First-principles data

| crystal | case | theory | remark | total reaction energy per atom removed [eV] |
|---|---|---|---|---|
| fluorinated monoclinic ZrO2(-111), with 18.0 F per nm² | reaction Zr* + 4 F* + 2 NH3(g) → Zr vacancy + ZrF2(NH2)2(g) + 2 HF(g) at a top Zr atom (originally bonded to 6 F; already out on the surface, 6.4 Å from its lattice site), in a rebuilt form of the surface, 1.33 nm² cell | RPBE//r2SCAN+rVV10 | r2SCAN+rVV10 missed its lab check on which materials etch; the surface has many rebuilt forms, and lower ones may exist; the surface is metastable, as it has a lower form | 3.44 |